DFT results

DFT-r2SCAN run on NaLi2Sb in Fm-3m finished: Li–Sb nearest-neighbor distance = 2.95 Å, Na–Li nearest-neighbor distance = 2.95 Å
r²SCAN+rVV10 run on PdTiSe2 in #12 finished: Pd–Se nearest-neighbor distance = 2.45 Å, Ti–Se nearest-neighbor distance = 2.48 Å
r²SCAN+rVV10 run on K2TeAt4 in I4/mmm finished: Te–At nearest-neighbor distance = 3.07 Å, K–At nearest-neighbor distance = 3.74 Å
DFT-r2SCAN run on TaNb5Mo6 in #71 finished: Nb–Mo nearest-neighbor distance = 2.78 Å, Ta–Mo nearest-neighbor distance = 2.79 Å
r²SCAN+U run on AgNiO(AsO4) in #2 finished: As–O nearest-neighbor distance = 1.67 Å, Ni–O nearest-neighbor distance = 1.89 Å, Ag–O nearest-neighbor distance = 2.09 Å
r²SCAN+rVV10 run on C10H12N4OS in #2 finished: H–N nearest-neighbor distance = 1.02 Å, C–H nearest-neighbor distance = 1.08 Å, C–N nearest-neighbor distance = 1.30 Å, C–O nearest-neighbor distance = 1.36 Å, nearest-neighbour C–C distance = 1.38 Å, C–S nearest-neighbor distance = 1.68 Å
r²SCAN+rVV10 run on Cs3CuCl5 in #72 finished: Cu–Cl nearest-neighbor distance = 2.24 Å, Cs–Cl nearest-neighbor distance = 3.33 Å
DFT-r2SCAN run on CaRu3B2 in #191 finished: Ru–B nearest-neighbor distance = 2.18 Å, nearest-neighbour Ca–Ca distance = 2.93 Å
r²SCAN+rVV10 run on Cs2NiP2 in #63 finished: nearest-neighbour P–P distance = 2.17 Å, Ni–P nearest-neighbor distance = 2.23 Å, Cs–Ni nearest-neighbor distance = 3.40 Å, Cs–P nearest-neighbor distance = 3.51 Å
DFT-r2SCAN run on BaSrNH in #160 finished: Sr–N nearest-neighbor distance = 2.64 Å, Ba–N nearest-neighbor distance = 2.68 Å, Sr–H nearest-neighbor distance = 2.77 Å
DFT-r2SCAN run on HfF4 in C2/c finished: Hf–F nearest-neighbor distance = 2.05 Å
DFT-r2SCAN run on CsRbNpF6 in #163 finished: Np–F nearest-neighbor distance = 2.17 Å, Rb–F nearest-neighbor distance = 2.82 Å, Cs–F nearest-neighbor distance = 3.02 Å
r²SCAN+U run on Ca2BiFeO6 in #12 finished: Fe–O nearest-neighbor distance = 2.00 Å, Bi–O nearest-neighbor distance = 2.09 Å, Ca–O nearest-neighbor distance = 2.32 Å
r²SCAN+rVV10 run on Rb2LiGdBr6 in #225 finished: Li–Br nearest-neighbor distance = 2.67 Å, Gd–Br nearest-neighbor distance = 2.79 Å, Rb–Br nearest-neighbor distance = 3.86 Å
DFT-r2SCAN run on Mg6Pd5Zn in #71 finished: Mg–Pd nearest-neighbor distance = 2.71 Å, Mg–Zn nearest-neighbor distance = 2.77 Å
DFT-r2SCAN run on B2 MgTl finished: Mg–Tl nearest-neighbor distance = 3.14 Å